Calculated properties

With PBEsol, we obtain for Au$_3$Ca$_2$Sr (P4/mmm) a C$_{33}$ of 77.11 GPa, a C$_{44}$ of 25.64 GPa, a Poisson's ratio from the Hill-averaged bulk and shear moduli of 0.316, a longitudinal sound speed in the polycrystalline material of 3.089 km s⁻¹, a transverse acoustic velocity v$_T$ in polycrystalline form of 1.602 km s⁻¹ and a θ$_D$ from elastic constants of 185.4 K.

Calculations on rhodium at the silicon position (RhSi) in Si$_2$CN$_4$ (Aea2) (25% Rh-doped) with r2SCAN+SOC yield a cell spin magnetic moment of 0.995 μB, a maximum site-projected spin moment of 0.484 μB and a highest atom-resolved orbital moment m$_L$ in absolute value of 0.008 μB.

With r2SCAN, we obtain for the TiY$_8$ (1 0 1) surface (I4/mmm) (d$_{slab}$ = 8.8 Å) a surface energy of 1.0 J/m2.

With r2SCAN, we obtain for Ru2CuAl6 (C2/m) a formation energy of -0.5 eV atom⁻¹.

With PBEsol+DMFT, we obtain for NbO (Pm$\bar{3}$m) a largest long-lived d-shell local moment in the paramagnetic state of 0.099 μB and a largest instantaneous d-shell magnetic moment of 1.581 μB.

With r2SCAN+SOC, we obtain for PdTeSe (P2$_1$/m) (remark: doubtful: it includes the strain energy of another functional's geometry) a formation energy of -0.3 eV atom⁻¹.

Calculations on the TiGeO$_4$ (1 0 0) surface (I$\bar{4}$m2) (d$_{slab}$ = 5.6 Å) with PBEsol yield a VBM depth below vacuum of 6.8 eV.

Calculations on oxygen at the nitrogen position (ON) in NH$_4$At (P$\bar{4}$3m) (sublattice concentration 1/8) with SOGGA (remark: doubtful: it includes the strain energy of another functional's geometry) yield a ΔE$_{sub}$ of 3.1 eV.

With PBEsol+DMFT, we obtain for phosphorus at the sulfur position (PS) (site 2 of 3) in Cr$_5$S$_8$ (C2/m) (sublattice concentration 1/16) (remark: not the ground state) a largest long-lived d-shell local moment in the paramagnetic state of 3.162 μB and a largest instantaneous d-shell magnetic moment of 3.400 μB.

With HISS, we obtain for the Ga$_5$Mn$_2$ (1 0 0) surface (P4/mbm) (d$_{slab}$ = 4.3 Å) (remark: doubtful: it includes the strain energy of another functional's geometry) a surface energy of 0.8 J/m2.

Calculations on a (001)-oriented slab of InSe (approximately 9 Å thick, with Al on the outermost In sites) with HSE06 yield an average DOS within approximately ±0.2 eV of the Fermi level of 0.423 states/eV per atom.

Calculations on Ca substituting for Ag in PtAg3 (Pm-3m) (1 in 24) with PBEsol yield an average DOS within approximately ±0.4 eV of the Fermi level of 0.296 states/eV per atom.